Computed values

When Ag$_{2}$PbO$_{2}$ (space group C2/c) is calculated with r2SCAN, the hole effective mass at 15 degrees from the crystallographic a direction is 0.50 m0, the hole effective mass at 15 degrees from the direction perpendicular to the ab plane is 2.0 m0 and the hole effective mass along the b axis is 5.7 m0.
We ran r2SCAN on MgAg$_{5}$Al$_{2}$ (space group I4/mmm) and found that its elastic constant C$_{11}$ is 111 GPa, its elastic constant C$_{12}$ is 100 GPa, its elastic constant C$_{13}$ is 92.6 GPa, its elastic constant C$_{33}$ is 119 GPa, its elastic constant C$_{44}$ is 66.2 GPa and its elastic constant C$_{66}$ is 74.3 GPa.
We ran r²SCAN+rVV10 on Ba2MnSnSe5 (space group Cmc21) and found that its density of states at the Fermi level is 0.14 per eV per atom.
We ran r2SCAN on Mg2ZrZn (space group Pmmm) and found that its density of states at the Fermi level is 0.46 per eV per atom.
We ran r2SCAN on Sr$_{2}$Zn$_{3}$In$_{4}$Ga (space group P-4m2) and found that its density of states at the Fermi level is 0.32 per eV per atom.
When Ba2LaF8 (space group I4/mmm) is calculated with r2SCAN, the formation energy from the elements is -3.88 eV per atom.
We ran r2SCAN on Sc$_{4}$RuAl$_{3}$ (space group P4/mmm) and found that its R at λ = 450 nm is 51 %, its R at λ = 550 nm is 56 %, its R at λ = 633 nm is 58 % and its R at λ = 650 nm is 58 %.
When SrSn(AsO$_{4}$)$_{2}$ (space group C2/m) is calculated with r2SCAN, the volume is 14.3 Å³ per atom.
We ran r2SCAN on Sc$_{4}$Ru$_{2}$Sn$_{5}$ (space group P2/m) and found that its Fermi-level density of states g(E$_{F}$) in the presence of SOC is 0.51 per eV per atom.
When HgCoPu2O8 (space group Cmmm) is calculated with r²SCAN+U, the energy above the ground-state hull is 63 meV/atom, the volumetric mass density is 9.06 g/cm3 and the formation energy E$_{f}$ calculated with spin–orbit coupling (SOC) is -2.178 eV per atom.
When La$_{2}$ScRh$_{4}$As$_{3}$ (space group P-4m2) is calculated with r2SCAN, the bare plasma frequency ω$_{pl}$ is 2.10 eV, the root-mean-square Fermi velocity is 2.27 ×10⁵ m/s, the ρ·λ is 28.1 ×10⁻¹⁶ Ω m², the minimum plasma frequency is 1.68 eV, the maximum Drude plasma frequency is 2.28 eV and the resistivity × MFP along the best axis is 24.1 ×10⁻¹⁶ Ω m².
We ran r²SCAN+rVV10 on NaGaCl$_{4}$ (space group P2$_{1}$2$_{1}$2$_{1}$) and found that its elastic constant C$_{11}$ is 31.8 GPa, its elastic constant C$_{12}$ is 11.5 GPa, its elastic constant C$_{13}$ is 11.4 GPa, its elastic constant C$_{22}$ is 29.1 GPa, its elastic constant C$_{23}$ is 10.1 GPa and its elastic constant C$_{33}$ is 24.3 GPa.